| crystal | symmetry | system | functional | remark | K0 [GPa] |
|---|---|---|---|---|---|
| Hf2CAs | P63/mmc | - | SevenNet-0 (machine-learned potential) | - | 167 |
| AlCu2AgTe4 | I-42m | - | MACE-MPA-0 (machine-learned potential) | - | 45 |
| B6P3BiSb2 | P3m1 | - | r2SCAN | - | 122 |
| PtTa7 | I4/mmm | - | MACE-MPA-0 (machine-learned potential) | - | 242 |
| GaLaB2O6 | R-3 | at the lattice parameters of YGaB2O6 | SevenNet-0 (machine-learned potential) | - | 178 |
| TlGaFe6 | P4/mmm | - | HSE06 | doubtful: it relaxed to a cell whose proportions differ from the given one's by over 8% | 112 |
| Hg4Zn2S3Te3 | P3m1 | - | SOGGA | - | 54 |
| SnMg2Se4 | I-42m | - | PET-MAD-S 1.6+D3(BJ) (machine-learned potential) | - | 30 |
| Mn4CoPd15 | P4/mmm | - | MACE-MPA-0 (machine-learned potential) | - | 144 |
| In2O6BrCl | R3m | - | HSE06 | - | 11 |
| PdLi2S2 | Cmc21 | - | PBEsol | - | 47 |
| In3Ru | P42/mnm | - | r2SCAN | - | 94 |
| PtMg2O4 | Cmmm | - | r2SCAN | - | 123 |
| In2Cu2NiAuZr2 | P-4m2 | - | SevenNet-l3i5 (machine-learned potential) | - | 111 |
| FeZrScGe2 | C2/m | - | PBEsol | - | 139 |
| Pt2NbSnSe8 | P2/m | - | r²SCAN+rVV10 | - | 37 |